Simulation summary

## ordered Mg0.5Cd0.5B2 (Pmmm)
LDA results
remark: doubtful: it includes the strain energy of another functional's geometry
energy of mixing ΔE_mix (reference states: MgB2 and CdB2, both in space group P6/mmm): 1.960 meV atom⁻¹